C15H15BrN2O3 in P-1 by r2SCAN+rVV10 → N 2p PDOS per atom integrated over occupied states 3.2, nitrogen 2p band centre (filled states only, valence band top at zero) -4.86 eV, Br 4p PDOS per atom integrated over occupied states 5.0, bromine 4p band centre (filled states only, valence band top at zero) -2.35 eV